Calculated properties

Ho2Au3Al4Si2 [Cmmm] was studied in r2SCAN, where its mean E_vac for a set of vacancies equals 1.76 eV.
Within the study of a defect in HSE06 (with r2SCAN's lattice and size correction), Cu on Zn's site in ZnMo2O7 [P21] is found to have an EC − ED (HSE06) of 4.40 eV, an acceptor transition level of the defect above the valence band maximum (HSE06) of 3.89 eV and a HSE06-calculated depth ΔE of the deepest defect level from the closer of Ec and Ev of 1.18 eV.
Within r2SCAN, the (0 0 1) surface of Ba4Ga3Si [Pmm2] is found to have a r2SCAN molecular adsorption energy of H2 of -0.10 eV.
monoclinic GaTe [C2/m] (scheme: MBD-FI, parts: layers) was studied in the tool for HSE06 with many-body dispersion, where its E_exf (HSE06, no dispersion) equals -2.2 meV/Å².
Within r2SCAN, YRhZn2 [Cmcm] is found to have a rigidity modulus of 27 GPa and a Young's modulus E of 73 GPa.
A Cu interstitial (Cu_i) in CuGeAsTe [R3m] was studied in r2SCAN+rVV10 (remark: with one Ge atom pushed out of its site, with the framework broken), where its Eb of one added Cu atom equals -0.74 eV.
Within r2SCAN+U, AlTi7F24 [P-1] is found to have a volume per atom of 13.3 Å3/atom.
ScIrCu [Imma] was studied in r2SCAN, where its rigidity modulus equals 63 GPa and its Young's modulus E equals 168 GPa.